Computed values

DFT-r2SCAN gives Y3MgPd2CuAl2 in Amm2 a 4d-projected electron count per Y site in the occupied bands of 2.1, a centre of gravity of the occupied Y 4d states with respect to the Fermi energy of -2.20 eV, a 4d-projected electron count per Pd site in the occupied bands of 9.3, a centre of gravity of the occupied Pd 4d states with respect to the Fermi energy of -3.59 eV, a 3d-projected electron count per Cu site in the occupied bands of 9.7 and a centre of gravity of the occupied Cu 3d states with respect to the Fermi energy of -3.47 eV.

r²SCAN+rVV10 predicts that Na₂Y₂PaS₆ in No. 12 has a 4d-projected electron count per Y site in the occupied bands of 1.7, a 6d-projected electron count per Pa site in the occupied bands of 2.4, a 5f-projected electron count per Pa site in the occupied bands of 1.8, a protactinium 5f band centre (filled states only, valence band top at zero) of -1.36 eV, a 3p-projected electron count per S site in the occupied bands of 4.7 and a sulfur 3p band centre (filled states only, valence band top at zero) of -3.61 eV.

r²SCAN+rVV10 predicts that (N₂H₆)(C₂O₂N₈) in No. 2 has a 2p-projected electron count per C site in the occupied bands of 2.1, a carbon 2p band centre (filled states only, valence band top at zero) of -5.53 eV, a 1s-projected electron count per H site in the occupied bands of 0.5, a hydrogen 1s band centre (filled states only, valence band top at zero) of -8.10 eV, a 2p-projected electron count per O site in the occupied bands of 4.6 and an oxygen 2p band centre (filled states only, valence band top at zero) of -3.19 eV.

r²SCAN+U+rVV10 gives Fe₂ZrI₈ in No. 12 a 3d-projected electron count per Fe site in the occupied bands of 6.3, an iron 3d band centre (filled states only, valence band top at zero) of -4.29 eV, a 4d-projected electron count per Zr site in the occupied bands of 2.7, a 5p-projected electron count per I site in the occupied bands of 5.3 and an iodine 5p band centre (filled states only, valence band top at zero) of -1.75 eV.

DFT-r2SCAN predicts that Tb₂Pt₇In₁₆ in No. 65 has a 5p-projected electron count per In site in the occupied bands of 2.0 and a centre of gravity of the occupied In 5p states with respect to the Fermi energy of -3.51 eV.

r²SCAN+rVV10 predicts that C₁₀H₁₀AuN₂S₈ in No. 2 has a 2p-projected electron count per N site in the occupied bands of 3.4, a nitrogen 2p band centre (filled states only, valence band top at zero) of -4.67 eV, a 1s-projected electron count per H site in the occupied bands of 0.7, a hydrogen 1s band centre (filled states only, valence band top at zero) of -6.15 eV, a 5d-projected electron count per Au site in the occupied bands of 9.1 and a gold 5d band centre (filled states only, valence band top at zero) of -5.53 eV.

DFT-r2SCAN gives Lu5Ni19B6 in P6/mmm a 5d-projected electron count per Lu site in the occupied bands of 2.3, a centre of gravity of the occupied Lu 5d states with respect to the Fermi energy of -3.25 eV, a 4f-projected electron count per Lu site in the occupied bands of 14, a centre of gravity of the occupied Lu 4f states with respect to the Fermi energy of -4.60 eV, a 3d-projected electron count per Ni site in the occupied bands of 8.8 and a centre of gravity of the occupied Ni 3d states with respect to the Fermi energy of -2.33 eV.

DFT-r2SCAN predicts that La₂RhGa₄Sn₂ in No. 139 has a 4s-projected electron count per Ga site in the occupied bands of 1.2, a centre of gravity of the occupied Ga 4s states with respect to the Fermi energy of -6.26 eV, a 4p-projected electron count per Ga site in the occupied bands of 1.9, a centre of gravity of the occupied Ga 4p states with respect to the Fermi energy of -3.15 eV, a 5s-projected electron count per Sn site in the occupied bands of 1.2 and a centre of gravity of the occupied Sn 5s states with respect to the Fermi energy of -7.75 eV.

DFT-r2SCAN predicts that Ni3Ru2Ir4 in C2/m has a 3d-projected electron count per Ni site in the occupied bands of 8.8, a centre of gravity of the occupied Ni 3d states with respect to the Fermi energy of -2.06 eV, a 4d-projected electron count per Ru site in the occupied bands of 7.2, a centre of gravity of the occupied Ru 4d states with respect to the Fermi energy of -3.30 eV, a 5d-projected electron count per Ir site in the occupied bands of 7.9 and a centre of gravity of the occupied Ir 5d states with respect to the Fermi energy of -3.80 eV.

r²SCAN+rVV10 gives C₇H₃NO₄Pb in No. 14 a 6s-projected electron count per Pb site in the occupied bands of 1.9, a lead 6s band centre (filled states only, valence band top at zero) of -5.10 eV, a 6p-projected electron count per Pb site in the occupied bands of 1.0, a lead 6p band centre (filled states only, valence band top at zero) of -2.96 eV, a 2p-projected electron count per C site in the occupied bands of 2.5 and a carbon 2p band centre (filled states only, valence band top at zero) of -5.37 eV.

r²SCAN+U+rVV10 gives (NH₄)₂Fe(SO₄)₂·6H₂O in No. 14 a 3p-projected electron count per S site in the occupied bands of 1.2, a sulfur 3p band centre (filled states only, valence band top at zero) of -7.90 eV, a 2p-projected electron count per O site in the occupied bands of 5.0 and an oxygen 2p band centre (filled states only, valence band top at zero) of -5.18 eV.

DFT-r2SCAN gives Ba₂Pd₆GaSb in No. 166 a 4p-projected electron count per Ga site in the occupied bands of 2.2, a centre of gravity of the occupied Ga 4p states with respect to the Fermi energy of -2.45 eV, a 5s-projected electron count per Sb site in the occupied bands of 1.5, a centre of gravity of the occupied Sb 5s states with respect to the Fermi energy of -10.12 eV, a 5p-projected electron count per Sb site in the occupied bands of 3.8 and a centre of gravity of the occupied Sb 5p states with respect to the Fermi energy of -3.14 eV.

r²SCAN+rVV10 gives C₇H₄O₂ClF in No. 2 a 3p-projected electron count per Cl site in the occupied bands of 5.0, a chlorine 3p band centre (filled states only, valence band top at zero) of -2.61 eV, a 2p-projected electron count per F site in the occupied bands of 5.3 and a fluorine 2p band centre (filled states only, valence band top at zero) of -5.64 eV.

r²SCAN+U gives GeMoO₄ in No. 109 a 4s-projected electron count per Ge site in the occupied bands of 0.6, a germanium 4s band centre (filled states only, valence band top at zero) of -9.08 eV, a 4p-projected electron count per Ge site in the occupied bands of 0.9, a germanium 4p band centre (filled states only, valence band top at zero) of -6.33 eV, a 4d-projected electron count per Mo site in the occupied bands of 3.7 and a molybdenum 4d band centre (filled states only, valence band top at zero) of -4.02 eV.

DFT-r2SCAN gives CaYRh₄Sn₂ in No. 187 a 5p-projected electron count per Sn site in the occupied bands of 2.7 and a centre of gravity of the occupied Sn 5p states with respect to the Fermi energy of -3.38 eV.

DFT-r2SCAN gives Pd5Ag2Bi2 in C2/m a 6p-projected electron count per Bi site in the occupied bands of 3.1 and a centre of gravity of the occupied Bi 6p states with respect to the Fermi energy of -3.75 eV.

r²SCAN+rVV10 gives C12H13NO4S in P-1 a 2p-projected electron count per N site in the occupied bands of 3.8, a nitrogen 2p band centre (filled states only, valence band top at zero) of -5.70 eV, a 3p-projected electron count per S site in the occupied bands of 1.6 and a sulfur 3p band centre (filled states only, valence band top at zero) of -7.20 eV.

DFT-r2SCAN gives NaBe₂InF₈ in No. 12 a 5s-projected electron count per In site in the occupied bands of 0.4, an indium 5s band centre (filled states only, valence band top at zero) of -5.69 eV, a 5p-projected electron count per In site in the occupied bands of 0.5, an indium 5p band centre (filled states only, valence band top at zero) of -4.00 eV, a 2p-projected electron count per F site in the occupied bands of 5.6 and a fluorine 2p band centre (filled states only, valence band top at zero) of -2.35 eV.

r²SCAN+U gives inverse weberite MnVF₅·2H₂O a 1s-projected electron count per H site in the occupied bands of 0.3, a hydrogen 1s band centre (filled states only, valence band top at zero) of -8.36 eV, a 2p-projected electron count per F site in the occupied bands of 5.7 and a fluorine 2p band centre (filled states only, valence band top at zero) of -4.94 eV.

r²SCAN+U predicts that RbNaNpF₆ in No. 163 has a 4p-projected electron count per Rb site in the occupied bands of 6.0, a rubidium 4p band centre (filled states only, valence band top at zero) of -8.81 eV, a 6d-projected electron count per Np site in the occupied bands of 1.2, a neptunium 6d band centre (filled states only, valence band top at zero) of -4.30 eV, a 5f-projected electron count per Np site in the occupied bands of 3.6 and a neptunium 5f band centre (filled states only, valence band top at zero) of -0.80 eV.

DFT-r2SCAN gives Ac2MgSnS6 in P21/c a 3p-projected electron count per S site in the occupied bands of 4.8 and a sulfur 3p band centre (filled states only, valence band top at zero) of -1.70 eV.

DFT-r2SCAN predicts that Er₅Ni₃Al₃Ge₄ in No. 59 has a 4s-projected electron count per Ge site in the occupied bands of 1.3, a centre of gravity of the occupied Ge 4s states with respect to the Fermi energy of -9.23 eV, a 4p-projected electron count per Ge site in the occupied bands of 3.1 and a centre of gravity of the occupied Ge 4p states with respect to the Fermi energy of -3.16 eV.

r²SCAN+rVV10 predicts that NaTl₂USe₄ in No. 10 has a 6s-projected electron count per Tl site in the occupied bands of 1.9, a thallium 6s band centre (filled states only, valence band top at zero) of -4.45 eV, a 6p-projected electron count per Tl site in the occupied bands of 1.0, a 6d-projected electron count per U site in the occupied bands of 2.6, a 5f-projected electron count per U site in the occupied bands of 2.8 and a uranium 5f band centre (filled states only, valence band top at zero) of -0.96 eV.

r²SCAN+rVV10 predicts that HfSnS3 in P21/m has a 5d-projected electron count per Hf site in the occupied bands of 2.6, a 5s-projected electron count per Sn site in the occupied bands of 1.8, a tin 5s band centre (filled states only, valence band top at zero) of -5.84 eV, a 5p-projected electron count per Sn site in the occupied bands of 1.7, a 3p-projected electron count per S site in the occupied bands of 4.6 and a sulfur 3p band centre (filled states only, valence band top at zero) of -3.56 eV.